- alpha-quartz SiO2, O monovacancy (V_O), charge -1, spin 1/2, about C1 symmetry: DD-PBE0 on HSE06 geometries (remark: a lower, rearranged state exists) net spin on all the O atoms 0.31 electrons, net spin on all the Si atoms 0.69 electrons
- rutile SnO2 (P42/mnm), vacancy of Sn, charge -1, spin 1/2, about C1 symmetry: HSE06 (remark: the state is in doubt) net spin on all the O atoms 1.00 electrons, net spin on all the Sn atoms -0.01 electrons
- wurtzite ZnO (P63mc), Si on Zn's site next to a vacancy of Zn, charge +1, spin 1/2, about C1 symmetry: DD-PBE0 on HSE06 geometries net spin on all the O atoms 0.98 electrons, net spin on all the Si atoms 0.00 electrons, net spin on all the Zn atoms 0.02 electrons
- tetragonal SrTiO3 (No. 140), Ti monovacancy (V_Ti), charge -3, spin 1/2, about C1 symmetry: PBEsol on HSE06 geometries (remark: this charge is never the stable one; some of the distortion may be the host's own) net spin on all the O atoms 1.04 electrons, net spin on all the Sr atoms 0.00 electrons, net spin on all the Ti atoms -0.04 electrons
- monoclinic ZrO2 (P21/c), vacancy of O next to a vacancy of Zr, charge -1, spin 1/2, on the O site with 3 Zr at a mean 2.09 Å, about C1 symmetry: HSE06 (remark: this charge is never the stable one) net spin on all the O atoms 1.03 electrons, net spin on all the Zr atoms -0.03 electrons
- rutile TiO2 (No. 136), O monovacancy (V_O), charge 0, spin 1, about C1 symmetry: PBEsol on HSE06 geometries net spin on all the O atoms 0.06 electrons, net spin on all the Ti atoms 1.94 electrons
- ZrSiO4 (I41/amd), vacancy of Si, charge -3, spin 1/2, about Cs symmetry: r2SCAN on HSE06 geometries (remark: this charge is never the stable one) net spin on all the O atoms 1.00 electrons, net spin on all the Si atoms 0.01 electrons, net spin on all the Zr atoms -0.01 electrons